First-principles data

## RuCoAl [No. 63], (001) facet, 10.6 Å thick film
PBEsol results
mean density of states in a window of roughly ±0.2 eV centred on E$_{F}$: 1.075 states/eV per atom
spin polarization near the Fermi level: -24.56 %
largest on-site spin moment: 1.592 Bohr magnetons

## BiSb, (11-20) film, about 9 Å thick, with Sn for the outermost Sb
PBE results
mean density of states in a window of roughly ±0.2 eV centred on E$_{F}$: 0.469 states/eV per atom

## Mo2C [Pbcn], (001) surface, 7.8 Å film
PBEsol results
mean density of states in a window of roughly ±0.2 eV centred on E$_{F}$: 0.758 states/eV per atom

## ordered TiGe$_{0.5}$Si$_{1.5}$ [No. 5], (100) facet, 6.3 Å thick film
RPBE results
mean density of states in a window of roughly ±0.2 eV centred on E$_{F}$: 0.632 states/eV per atom

## NiPd [R-3m], (11-20) surface, 4.0 Å film
PBE results
mean density of states in a window of roughly ±0.2 eV centred on E$_{F}$: 1.800 states/eV per atom
spin polarization near the Fermi level: -75.20 %
largest on-site spin moment: 0.906 Bohr magnetons

## WTiC$_{2}$ [No. 166]
r²SCAN results
mean density of states in a window of roughly ±0.2 eV centred on E$_{F}$: 0.302 states/eV per atom
average Fermi velocity: 6.019 10⁵ m/s

## Re2SiGe [P21]
PBE results
mean density of states in a window of roughly ±0.2 eV centred on E$_{F}$: 0.714 states/eV per atom

## NiSb2 [Pnnm], (010) surface, 15.7 Å film
r2SCAN+rVV10 results
mean density of states in a window of roughly ±0.2 eV centred on E$_{F}$: 0.441 states/eV per atom

## Ga$_{2}$CO [No. 156], (11$\bar{2}$0) facet, 10.0 Å thick film
PBE results
remark: doubtful
mean density of states in a window of roughly ±0.2 eV centred on E$_{F}$: 0.091 states/eV per atom

## Ta2GaC MAX phase [P63/mmc], (11-20) surface, 4.6 Å film
PBEsol results
mean density of states in a window of roughly ±0.2 eV centred on E$_{F}$: 0.392 states/eV per atom

## Pd, (111) facet, 8.9 Å thick film
LDA (VWN) results
mean density of states in a window of roughly ±0.2 eV centred on E$_{F}$: 2.185 states/eV per atom

## PbTi$_{3}$ [No. 194], (0001) facet, 9.4 Å thick film
rSCAN results
mean density of states in a window of roughly ±0.2 eV centred on E$_{F}$: 1.419 states/eV per atom

## FeB-type YNi, (010) facet, 4.1 Å thick film
PBE results
remark: doubtful
mean density of states in a window of roughly ±0.2 eV centred on E$_{F}$: 0.492 states/eV per atom

## NbWS$_{3}$Se [No. 12], nanosheet, 1L
PBE+D3(BJ) results
mean density of states in a window of roughly ±0.2 eV centred on E$_{F}$: 0.564 states/eV per atom

## FeCoNi [No. 107], (100) facet, 4.9 Å thick film
PBEsol results
mean density of states in a window of roughly ±0.2 eV centred on E$_{F}$: 1.212 states/eV per atom
spin polarization near the Fermi level: -69.43 %
largest on-site spin moment: 2.790 Bohr magnetons

## InGaNSb [No. 8]
PBEsol results
remark: doubtful
mean density of states in a window of roughly ±0.2 eV centred on E$_{F}$: 0.258 states/eV per atom

## B19 MoIr [No. 51]
r²SCAN results
mean density of states in a window of roughly ±0.2 eV centred on E$_{F}$: 0.661 states/eV per atom
average Fermi velocity: 5.884 10⁵ m/s

## rock-salt NiO, (001) facet, 6.1 Å thick film
PBE results
remark: not the ground state
mean density of states in a window of roughly ±0.2 eV centred on E$_{F}$: 0.805 states/eV per atom
spin polarization near the Fermi level: -34.97 %
largest on-site spin moment: 1.142 Bohr magnetons

## Hf$_{2}$TiN$_{3}$ [No. 71], (001) facet, 18.9 Å thick film
PBE results
mean density of states in a window of roughly ±0.2 eV centred on E$_{F}$: 0.503 states/eV per atom

## β-brass (CuZn), (110) facet, 10.5 Å thick film
LDA results
mean density of states in a window of roughly ±0.2 eV centred on E$_{F}$: 0.304 states/eV per atom

## BeFeCoSi [F-43m]
PBEsol results
mean density of states in a window of roughly ±0.2 eV centred on E$_{F}$: 0.567 states/eV per atom
average Fermi velocity: 3.701 10⁵ m/s
isotropic shear modulus μ (Hill approximation): 151.4 GPa
E$_{VRH}$: 378.0 GPa
C11: 417.0 GPa
C12: 166.8 GPa

## Nb$_{3}$Mo$_{4}$ [No. 12], (001) facet, 21.3 Å thick film
PBE results
mean density of states in a window of roughly ±0.2 eV centred on E$_{F}$: 0.735 states/eV per atom

## TaNbCTe [No. 44], (100) facet, 9.6 Å thick film
PBE results
mean density of states in a window of roughly ±0.2 eV centred on E$_{F}$: 0.507 states/eV per atom

## CaPd$_{2}$P$_{2}$ [No. 139], (100) facet, 4.1 Å thick film
r2SCAN+rVV10 results
remark: doubtful
mean density of states in a window of roughly ±0.2 eV centred on E$_{F}$: 0.180 states/eV per atom

## HfVS4 [P2/m], sheet, 2 layers
PBE+D3(BJ) results
mean density of states in a window of roughly ±0.2 eV centred on E$_{F}$: 0.453 states/eV per atom
spin polarization near the Fermi level: 89.94 %
largest on-site spin moment: 1.042 Bohr magnetons

## LaNi$_{2}$Ge$_{2}$ [No. 139], (100) facet, 8.3 Å thick film
PBE results
remark: doubtful
mean density of states in a window of roughly ±0.2 eV centred on E$_{F}$: 0.677 states/eV per atom

## dhcp Al, (0001) facet, 16.5 Å thick film
LDA results
mean density of states in a window of roughly ±0.2 eV centred on E$_{F}$: 0.410 states/eV per atom

## TaNbAsP [No. 44], (100) facet, 8.4 Å thick film
PBEsol results
mean density of states in a window of roughly ±0.2 eV centred on E$_{F}$: 0.613 states/eV per atom

## NbW2Mo [Cmm2], (010) surface, 4.5 Å film
r²SCAN results
mean density of states in a window of roughly ±0.2 eV centred on E$_{F}$: 0.853 states/eV per atom

## WMoSi4 [P4/mmm], (110) surface, 9.0 Å film
PBEsol results
mean density of states in a window of roughly ±0.2 eV centred on E$_{F}$: 0.452 states/eV per atom

## TaMnIrAl [F-43m]
LDA results
remark: doubtful
mean density of states in a window of roughly ±0.2 eV centred on E$_{F}$: 0.040 states/eV per atom

## ordered PtGe$_{0.5}$Si$_{0.5}$, (010) slab, thickness: approx. 12 Å, indexing: ordered cell, substitution: Pd for outermost Ge
PBEsol results
mean density of states in a window of roughly ±0.2 eV centred on E$_{F}$: 0.326 states/eV per atom